Ti2NbRuAl4 in Pmmm by DFT (r2SCAN) => volume 15.5 A^3/atom
Ti2Hf2CN3 in P4mm, #99 by vdW-DF3-opt2 => volume 10.8 A^3/atom
Ag2In5Al in I4/mmm by r²SCAN+SOC => volume 22.2 A^3/atom
vacancy-ordered double perovskite HfCs2Br6 by PET-MAD-S 1.6 (machine-learned potential) => volume 36.2 A^3/atom
Bi3Zn2Ca2Ba2As in Cm, #8 by DFT (PBEsol) => volume 30.6 A^3/atom
WCu3 in Pm-3m by hybrid DFT (HSE06) (remark: doubtful) => volume 13.2 A^3/atom
Hf4GaSi in I422 by hybrid DFT (HSE06) => volume 19.3 A^3/atom
Fe4HfSi3 in P4/mmm, -2% biaxial strain in the (001) plane by MS-PBEl => volume 11.1 A^3/atom
BiPb2Sr in P4/mmm, #123, (110) in-plane biaxial strain of +0.8% by OFR2 => volume 31.1 A^3/atom
Ir3CoSb4S4 in R3, #146 by hybrid DFT (HSE06) => volume 17.9 A^3/atom
NbWB2 in Pmc21 by SG4 => volume 10.7 A^3/atom
LaPdCuZn in R3m, -1.2% biaxial strain in the (11-20) plane by hybrid DFT (HSE06) => volume 20.2 A^3/atom
ordered Sn0.25Si0.75 in Cmcm, #63, (001) in-plane biaxial strain of -2% by SG4 => volume 22.3 A^3/atom
AlIrO4 in I4_1md, #109 by DFT (PBEsol) => volume 9.7 A^3/atom
Ga7InSe6S2 in P3m1, #156, -2% axial strain in the [11-20] direction by r²SCAN+D3(BJ) => volume 24.1 A^3/atom
Al3BAs3Sb in P3m1, #156 by DFT (PBEsol) => volume 21.9 A^3/atom